r²SCAN+D4 run on tetragonal Cu4In intermetallic (I4/m) finished: ΔHf = 0.02 eV atom⁻¹
r²SCAN+SOC run on YLaRu2Sn2 (P4mm) finished: ΔHf = -0.61 eV atom⁻¹
r²SCAN+D3(BJ) run on monoclinic GaAlInB2N5 (Cm) (remark: doubtful: it includes the strain energy of another functional's geometry) finished: ΔHf = -0.68 eV atom⁻¹
PBEsol run on orthorhombic ordered Hg0.5Cd0.5Se0.25Te0.75 (Fmm2) finished: ΔHf = -0.28 eV atom⁻¹
revTPSS run on Heusler ZrPd2In finished: ΔHf = -0.73 eV atom⁻¹
SG4 run on rhombohedral Ba2MgCu intermetallic (R3m) finished: ΔHf = 0.04 eV atom⁻¹
PBEsol run on orthorhombic Y3AgAu2Cu3In3 (Imm2) finished: ΔHf = -0.48 eV atom⁻¹
r2SCAN run on rhombohedral ordered In0.25Ga0.75Sb0.5As0.5 (R3m) finished: ΔHf = -0.31 eV atom⁻¹
PET-OMat-S (machine-learned potential) run on trigonal MgYNi2Ga2 intermetallic (P-3m1) finished: ΔHf = -0.49 eV atom⁻¹
r²SCAN+rVV10 run on trigonal BSeF (P3m1) (remark: doubtful: it includes the strain energy of another functional's geometry) finished: ΔHf = -1.40 eV atom⁻¹
HSE06 run on Au2CdSiS4 (Pmn21) (remark: doubtful: it includes the strain energy of another functional's geometry) finished: ΔHf = -0.40 eV atom⁻¹
PBEsol+D3 run on CaAlLaGa (F-43m) finished: ΔHf = -0.41 eV atom⁻¹